In the lab, Th2Se3 (Pnma) shows a formation enthalpy of -936 kJ/mol (298 K, static bomb calorimetry). At the r2SCAN level, Th2Se3 in P42/nmc shows an E_f of -1.90 eV per atom.

At the r2SCAN level, Zr18Nb5Mo3Co2 in P-6m2 shows an E_f of -0.06 eV per atom.

At the r2SCAN level, Ba2ScCrN4 in P-1 shows an E_f of -1.21 eV per atom.

At the HSE06 level, MgZnTe2 in Pna21 shows an E_f of -0.82 eV per atom.

At the r2SCAN level, CuScO3 in R3c shows an E_f of -2.16 eV per atom.

According to r2SCAN+rVV10, Pd2O(SO4) in P-1 has an E_f of -0.91 eV per atom.

At the r2SCAN level, Ti3Co8ZnSi4 in Pm-3m shows an E_f of -0.57 eV per atom.

At the r2SCAN+rVV10 level, TiNb4Se8 in P63/mmc shows an E_f of -1.16 eV per atom.